Computed values

Fe2 Ge1 O4 (I41/amd, tetragonal), aluminum at the germanium position, site fraction 1/4
functional: LDA
electronic DOS in a window of about ±0.4 eV centered on the Fermi energy: 0.492 states/eV per atom
spin polarization ratio near the Fermi energy: -75.04 %
net spin magnetic moment per cell: 33 μ_B
maximum atom-resolved spin moment: 3.596 μ_B

Al2 Ni1 Ru1 (P4/mmm, tetragonal)
functional: PBEsol
electronic DOS in a window of about ±0.4 eV centered on the Fermi energy: 0.269 states/eV per atom
ω_max(Γ) of the simulation cell: 410.5 cm^-1

Sb4 Sr3 Zn4 (C2/m, monoclinic)
functional: PBE
electronic DOS in a window of about ±0.4 eV centered on the Fermi energy: 0.347 states/eV per atom

Nb1 S2 Se2 W1 (P3m1, trigonal)
functional: PBE+D3(BJ)
electronic DOS in a window of about ±0.4 eV centered on the Fermi energy: 0.389 states/eV per atom

C1 Si3 (P-4m2, tetragonal)
functional: PBE
electronic DOS in a window of about ±0.4 eV centered on the Fermi energy: 0.098 states/eV per atom

Al1 Hf1 Zr1 (Ima2, orthorhombic), neutral hafnium on the zirconium site, 24-site supercell
functional: PBE
electronic DOS in a window of about ±0.4 eV centered on the Fermi energy: 0.975 states/eV per atom

Al2 B6 Fe1 (R-3m, rhombohedral), germanium at the aluminum position, Ge doping level: 6.25%
functional: LDA
electronic DOS in a window of about ±0.4 eV centered on the Fermi energy: 0.252 states/eV per atom
spin polarization ratio near the Fermi energy: 20.67 %
net spin magnetic moment per cell: 14.67 μ_B
maximum atom-resolved spin moment: 1.678 μ_B

Fe3 Mn1 Ni4 (I4/mmm, tetragonal), chromium at the iron position (next to 4 Fe and 8 Ni), Cr doping level: 16.7%
functional: r2SCAN
electronic DOS in a window of about ±0.4 eV centered on the Fermi energy: 0.864 states/eV per atom
spin polarization ratio near the Fermi energy: -23.99 %
net spin magnetic moment per cell: 27.5 μ_B
maximum atom-resolved spin moment: 3.574 μ_B

N2 Ti1 Zr3 (Amm2, orthorhombic)
functional: r2SCAN
electronic DOS in a window of about ±0.4 eV centered on the Fermi energy: 0.479 states/eV per atom

Nb3VSe8 (P3m1)
functional: PBE+D3(BJ)
electronic DOS in a window of about ±0.4 eV centered on the Fermi energy: 0.652 states/eV per atom
spin polarization ratio near the Fermi energy: -8.18 %
maximum atom-resolved spin moment: 0.836 μ_B

Ag3 Cd1 Mg2 (P-3m1, trigonal)
functional: r2SCAN+rVV10
electronic DOS in a window of about ±0.4 eV centered on the Fermi energy: 0.264 states/eV per atom

H4 Hf1 Zr1 (C2/m, monoclinic), fluorine at the hydrogen position (6-fold site), F doping level: 6.25%
functional: PBE
electronic DOS in a window of about ±0.4 eV centered on the Fermi energy: 0.301 states/eV per atom

Ni2 Zr1 (Fd-3m, cubic), neutral nickel on the zirconium site, 24-site supercell
functional: PBE
electronic DOS in a window of about ±0.4 eV centered on the Fermi energy: 0.931 states/eV per atom

Ag2 Ba2 Bi1 P1 (P-6m2, hexagonal), cesium at the barium position, Cs doping level: 25%
functional: LDA
electronic DOS in a window of about ±0.4 eV centered on the Fermi energy: 0.212 states/eV per atom

Al1 B1 Sb2 (R3m, rhombohedral), neutral antimony vacancy (next to 1 Al and 3 B), 28-site supercell
functional: PBE
electronic DOS in a window of about ±0.4 eV centered on the Fermi energy: 0.217 states/eV per atom

Hf1 S3 Te1 Zr1 (P3m1, trigonal), neutral zirconium vacancy, 24-site supercell
functional: optB88-vdW
electronic DOS in a window of about ±0.4 eV centered on the Fermi energy: 0.209 states/eV per atom

SnGe (P3m1), P substituting for Ge (site 2 of 3), 1 in 12
functional: PBEsol
electronic DOS in a window of about ±0.4 eV centered on the Fermi energy: 0.208 states/eV per atom

Pt3 Ru5 (Pmm2, orthorhombic), neutral ruthenium vacancy (site 1 of 5), 32-site supercell
functional: r2SCAN
electronic DOS in a window of about ±0.4 eV centered on the Fermi energy: 1.146 states/eV per atom

Ge1 Si3 W2 (Aem2, orthorhombic)
functional: PBEsol
electronic DOS in a window of about ±0.4 eV centered on the Fermi energy: 0.148 states/eV per atom

Co3 Ni2 Si10 (R-3m, rhombohedral), gold at the nickel position, Au doping level: 16.7%
functional: r2SCAN+rVV10
electronic DOS in a window of about ±0.4 eV centered on the Fermi energy: 0.203 states/eV per atom

B1 C5 Hf3 Ta3 (P1, triclinic), nitrogen at the carbon position (site 1 of 5), site fraction 1/15
functional: PBE
electronic DOS in a window of about ±0.4 eV centered on the Fermi energy: 0.261 states/eV per atom

rutile RuO2, bismuth at the ruthenium position, Bi doping level: 25%
functional: revTPSS
electronic DOS in a window of about ±0.4 eV centered on the Fermi energy: 0.622 states/eV per atom

La2MnSb4 (P-4m2)
functional: vdW-DF
electronic DOS in a window of about ±0.4 eV centered on the Fermi energy: 0.422 states/eV per atom
maximum atom-resolved spin moment: 3.791 μ_B

Pt3NiSi4 (Pm)
functional: r2SCAN
electronic DOS in a window of about ±0.4 eV centered on the Fermi energy: 0.259 states/eV per atom

Pd1 Si4 Ti3 (Pm, monoclinic)
functional: PBEsol
electronic DOS in a window of about ±0.4 eV centered on the Fermi energy: 0.647 states/eV per atom
G_H: 58.21 GPa
Young's modulus (Voigt–Reuss–Hill average): 154.6 GPa
Poisson's ratio (Voigt–Reuss–Hill average): 0.328

C1 Ge1 Si2 (Cm, monoclinic), neutral carbon vacancy, +2% biaxial strain in the (10-10) plane of the ordered structure, 32-atom supercell
functional: LDA
electronic DOS in a window of about ±0.4 eV centered on the Fermi energy: 0.173 states/eV per atom

Hf3 N6 O1 Zr4 (P-1, triclinic), small pair separation
functional: PBEsol
electronic DOS in a window of about ±0.4 eV centered on the Fermi energy: 0.327 states/eV per atom

ReFe3 (P63/mmc), Cr substituting for Re, 1 in 6
functional: PBE
remark: doubtful: the average over energy may be far from the value at the Fermi level itself, and can even change the other way
electronic DOS in a window of about ±0.4 eV centered on the Fermi energy: 1.089 states/eV per atom

Ag1 Al2 Ni1 (P2/m, monoclinic)
functional: r2SCAN
electronic DOS in a window of about ±0.4 eV centered on the Fermi energy: 0.370 states/eV per atom

Ta7Nb (Im-3m), neutral Nb vacancy, 32-atom cell
functional: PBE
electronic DOS in a window of about ±0.4 eV centered on the Fermi energy: 1.236 states/eV per atom

Fe1 Li2 Ni1 O4 (I-4m2, tetragonal), neutral nickel on the iron site, 32-site supercell
functional: PBEsol
electronic DOS in a window of about ±0.4 eV centered on the Fermi energy: 0.493 states/eV per atom
spin polarization ratio near the Fermi energy: -31.58 %
net spin magnetic moment per cell: 9.012 μ_B
maximum atom-resolved spin moment: 2.806 μ_B

tetragonal CrB
functional: LDA
electronic DOS in a window of about ±0.4 eV centered on the Fermi energy: 0.638 states/eV per atom